Simulation summary

When FeCo2Ga (L2_1, Fm-3m) at ambient pressure is measured, a = 5.737 Å. FeCo2Ga (Fm-3m) (at 4.5 GPa) was studied in GGA-PBEsol, where its lattice parameter along the a axis equals 5.623 Å, its crystallographic density Dx equals 9.095 g/cc, its mean NN distance equals 2.435 Å, its shortest center-to-vertex distance in the Fe coordination polyhedron equals 2.435 Å, its longest center-to-vertex distance in the Fe coordination polyhedron equals 2.435 Å and its (V − V0)/V0 equals -1.946 %. In experiments on ZrN (Fm-3m), a = 4.61 Å (rock salt) and the density is 7.349 g/cm³ (NaCl type, X-ray density). Within r²SCAN, rock salt ZrN (#225) is found to have a lattice parameter along the a axis of 4.588 Å, a crystallographic density Dx of 7.239 g/cc and a mean NN distance of 2.294 Å. SiSn (P63mc) (+2% biaxial strain in the (0001) plane) was studied in r²SCAN, where its lattice parameter along the a axis equals 4.322 Å, its c-axis lattice parameter equals 6.949 Å, its crystallographic density Dx equals 4.337 g/cc, its mean NN distance equals 2.623 Å, its shortest center-to-vertex distance in the Si coordination polyhedron equals 2.623 Å and its longest center-to-vertex distance in the Si coordination polyhedron equals 2.636 Å. trigonal Cl6 K2 Li1 Ti1 (#164) was studied in HSE, where its lattice parameter along the a axis equals 7.048 Å, its c-axis lattice parameter equals 6.070 Å, its crystallographic density Dx equals 2.199 g/cc and its mean NN distance equals 2.625 Å. orthorhombic La1 Mn2 N1 Si2 (#65) was studied in GGA-PBEsol, where its lattice parameter along the a axis equals 5.583 Å, its lattice constant b equals 5.590 Å, its c-axis lattice parameter equals 5.326 Å, its crystallographic density Dx equals 6.373 g/cc and its mean NN distance equals 2.240 Å. Within r2SCAN+rVV10, trigonal B4 In2 P1 Sb5 (#156) ((0001)-plane biaxial strain: +1.5%) is found to have a lattice parameter along the a axis of 3.535 Å, a c-axis lattice parameter of 24.39 Å, a crystallographic density Dx of 5.741 g/cc, a mean NN distance of 2.314 Å, a shortest center-to-vertex distance in the B coordination polyhedron of 2.109 Å and a longest center-to-vertex distance in the B coordination polyhedron of 2.354 Å. Within r²SCAN, rhombohedral Al5 B2 P7 (#160) (P = 4 GPa) is found to have a lattice parameter along the a axis of 3.636 Å, a c-axis lattice parameter of 63.65 Å, a crystallographic density Dx of 2.552 g/cc, a mean NN distance of 2.175 Å, a shortest center-to-vertex distance in the P coordination polyhedron of 1.957 Å and a longest center-to-vertex distance in the P coordination polyhedron of 2.339 Å. Cd3HgZn4Se8 (R3m) (at 6 GPa) was studied in r²SCAN, where its lattice parameter along the a axis equals 4.032 Å, its c-axis lattice parameter equals 80.66 Å, its crystallographic density Dx equals 6.279 g/cc, its mean NN distance equals 2.446 Å, its shortest center-to-vertex distance in the Cd coordination polyhedron equals 2.554 Å and its longest center-to-vertex distance in the Cd coordination polyhedron equals 2.569 Å. Within r2SCAN+D3(BJ), monoclinic Hf1 Pt2 Se4 Te2 (#8) ((001)-plane biaxial strain: +1%) is found to have a lattice parameter along the a axis of 19.28 Å, a lattice constant b of 3.843 Å, a c-axis lattice parameter of 5.968 Å, a crystallographic density Dx of 8.561 g/cc, a mean NN distance of 2.588 Å and a shortest center-to-vertex distance in the Te coordination polyhedron of 2.632 Å. hexagonal In1 N2 Pb1 Ti4 (#187) ((0001)-plane biaxial strain: -1.2%) was studied in r²SCAN, where its lattice parameter along the a axis equals 3.130 Å, its c-axis lattice parameter equals 13.81 Å, its crystallographic density Dx equals 7.672 g/cc, its mean NN distance equals 2.321 Å, its shortest center-to-vertex distance in the N coordination polyhedron equals 2.093 Å and its longest center-to-vertex distance in the N coordination polyhedron equals 2.099 Å. tetragonal ordered In₀.₆Ga₀.₄N (#119) was studied in r²SCAN, where its lattice parameter along the a axis equals 3.383 Å, its c-axis lattice parameter equals 24.20 Å, its crystallographic density Dx equals 6.643 g/cc and its mean NN distance equals 2.065 Å. Within HSE, orthorhombic C1 Ge1 Si1 Sn1 (#24) is found to have a lattice parameter along the a axis of 5.159 Å, a lattice constant b of 5.344 Å, a c-axis lattice parameter of 10.32 Å, a crystallographic density Dx of 5.401 g/cc, a mean NN distance of 2.130 Å and a shortest center-to-vertex distance in the C coordination polyhedron of 1.931 Å.